First-principles data

KScRu2O6(100) surface (#44), 8.4 Å film / r2SCAN meta-GGA / electron work function: 4.5 eV
V4Rh4Co (I4/mmm), (001) surface, 5.5 Å film / r2SCAN meta-GGA (remark: doubtful) / electron work function: 4.2 eV
LaCu2SnSb (P4/nmm), (110) surface, 4.4 Å film / r2SCAN meta-GGA (remark: doubtful: the cells may differ in a second way, such as a distortion that only some of them made, so their differences needn't come from the stated change) / electron work function: 4.0 eV
SnZn2Sb2 (I4cm), (100) surface, 16.6 Å film / BLYP / electron work function: 4.4 eV
ScNiAl4(110) surface (#11), 3.8 Å film / r2SCAN+rVV10 / electron work function: 4.3 eV
HfPd2Au6, film, in (100) orientation,, about 12 Å thick (on the ordered crystal's own axes), with Ag for the outermost Au / HSE06 hybrid DFT / electron work function: 4.2 eV
ScHf5C6, film, in (010) orientation,, about 10 Å thick ({110} on the underlying cubic axes) / r2SCAN meta-GGA / electron work function: 3.7 eV
MnCo4Ge6(001) surface (#121), 8.5 Å film / GGA-PBEsol / electron work function: 5.0 eV
PtTa2S6 (C2/m), sheet, 2 layers / SCAN+rVV10 / electron work function: 5.7 eV
Nb (Fd-3m), (111) surface, 15.4 Å film / HSEsol / electron work function: 4.2 eV; vs experiment: Nb (bcc, Im-3m): work function = 4.36 eV (single crystal, (111) face)
Ca2Sc2Sb2P(100) surface (#139), 7.2 Å film / SG4 / electron work function: 3.3 eV
ZrSnSe4, gallium substitutional on tin in a sheet, 16.7% Ga / MVS / electron work function: 6.7 eV
Ni4InSn6(001) surface (#121), 14.1 Å film / optB86b-vdW / electron work function: 4.6 eV
BaFe2Si2 (I4/mmm), (101) surface, 3.8 Å film / DFT-LDA / electron work function: 4.4 eV
V2MoCr (P4/mmm), (110) surface, 8.4 Å film / r2SCAN meta-GGA / electron work function: 4.7 eV
Mg4RhCu(100) surface (#97), 6.3 Å film / r2SCAN meta-GGA / electron work function: 3.4 eV
Mg2ScZn(110) surface (#99), 13.3 Å film / HSEsol / electron work function: 3.6 eV
Zr2TiTe6, neutral vacancy on the tellurium sublattice (next to 2 Ti and 1 Zr) in a sheet, 27-atom cell / GGA-PBEsol / electron work function: 4.7 eV
HfN (P63/mmc), (10-10) surface, 5.4 Å film / HSE06 hybrid DFT / electron work function: 4.0 eV; vs experiment: HfN (Fm-3m): work function = 3.7 eV
AuSnAs(11-20) surface (#156), 9.8 Å film / r2SCAN meta-GGA / electron work function: 4.7 eV
TiSe, film, in (11-20) orientation,, about 8 Å thick / HSE06 hybrid DFT (remark: doubtful: this k-mesh is coarse for a metal) / electron work function: 3.7 eV
Ca4S3 (R-3m), (10-11) surface, 10.2 Å film / DFT-LDA / electron work function: 3.7 eV
RhCuSe4(100) surface (#10), 4.8 Å film / GGA-PBEsol / electron work function: 5.3 eV
MgIr2Zn6(11-20) surface (#166), 14.6 Å film / r2SCAN+SOC / electron work function: 4.0 eV
CuSn2(111) surface (#225), 7.4 Å film / r2SCAN+SOC (remark: doubtful) / electron work function: 4.2 eV
RhPt2Al3(110) surface (#123), 6.2 Å film / GGA-PBEsol / electron work function: 5.0 eV
Hf2ZnC(11-20) surface (#166), 6.5 Å film / GGA-PBEsol / electron work function: 3.3 eV
Mg2PdAl(0001) surface (#194), 12.9 Å film / r2SCAN+SOC / electron work function: 3.1 eV
Ca2Ag3In2(100) surface (#12), 5.1 Å film / DFT-LDA / electron work function: 3.1 eV
SrSn5(010) surface (#71), 10.4 Å film / DFT-LDA (remark: doubtful: the k-mesh, or the interpolation on it, may be too coarse) / electron work function: 4.0 eV
YScGa(100) surface (#129), 8.5 Å film / HSE06 hybrid DFT / electron work function: 2.8 eV
Ta6W5Ru(001) surface (#71), 6.8 Å film / HSE06 hybrid DFT / electron work function: 4.9 eV